Calculated properties

formula & symmetry & theory & remark & formation energy [eV/atom] \\
\hline
Pt4Pd & R-3m, no. 166 & r2SCAN+D3(BJ)-ATM & - & 0.0 \\
Pb6S5Se & P-3m1, no. 164 & MACE-MPA-0 (machine-learned potential) & - & -0.5 \\
ZrCuGaAl & Pmmm, no. 47 & r²SCAN & - & -0.5 \\
ZnThN2 & Pmmn & PET-OMat-S+D3(BJ) (machine-learned potential) & - & -1.0 \\
W2Mo2S7Se & P3m1, no. 156 & rVV10 & - & -0.9 \\
Mg2Cd3SSe4 & Imm2, no. 44 & r²SCAN & - & -1.1 \\
Au2Cu2SnBi & I4mm, no. 107 & r2SCAN+rVV10 & - & 0.0 \\
Li2MgH4 & I4/mmm, no. 139 & RPA@r2SCAN & - & -0.3 \\
Zr5Co4Cu & P4/mmm, no. 123 & r²SCAN & - & -0.1 \\
Rb2KInBr4 & P2/m, no. 10 & optB88-vdW & doubtful: it includes the strain energy of another functional's geometry & -1.8 \\
Sb2Al2N3P & P3m1, no. 156 & HSE & - & -0.3 \\
Cs2TlGaSe6 & Cm, no. 8 & HSE & - & -0.5 \\